DFT results

- TlCuSb2S4 (space group Cmcm): r2SCAN calculated band gap E<sub>g</sub> 0.32 eV
- K2Fe(HPO4)(H2PO4)F2 (space group P21): r²SCAN+U conduction-band density-of-states effective mass 19 m_0, N<sub>c</sub> at room temperature 2.1e+21 per cm³, gap to the next-higher conduction band in the same spin channel 0.00 eV, opposite-spin CB edge relative to the overall CB minimum 3.01 eV, hole mass 6.0 m_0, hole density-of-states effective mass 3.3 m_0
- Zr<sub>4</sub>NiRu (space group I422, no. 97): r2SCAN resistivity × MFP, worst axis 14.4 ×10⁻¹⁶ Ω m²
- Pd<sub>8</sub>As<sub>2</sub>Te (space group C2/m, no. 12): r2SCAN K<sub>0</sub> 136 GPa
- Sr<sub>5</sub>Bi<sub>3</sub>N (space group I4/mcm, no. 140): r²SCAN+rVV10 conduction-band effective mass 0.61 m_0
- TiZnGa2 (space group P4/mmm): r2SCAN ε<sub>2</sub>^inter(0.5 eV) 11, ε<sub>2</sub>^inter(0.75 eV) 12, ε<sub>2</sub>^inter(1 eV) 13, ε<sub>2</sub>^inter(1.25 eV) 14, ε<sub>2</sub>^inter(1.5 eV) 16, ε<sub>2</sub>^inter(2 eV) 22
- Sr2ScGaO5 (space group Cmc21): r2SCAN E<sub>f</sub> -3.01 eV per atom
- Ra2CrNpO6 (space group Fm-3m): r²SCAN+U number of 3d electrons per chromium atom in filled states 4.1, normalized first moment of the occupied Cr 3d projected density of states about the VBM -2.60 eV, number of 6d electrons per neptunium atom in filled states 1.8, normalized first moment of the occupied Np 6d projected density of states about the VBM -4.15 eV, number of 5f electrons per neptunium atom in filled states 3.7, normalized first moment of the occupied Np 5f projected density of states about the VBM -1.96 eV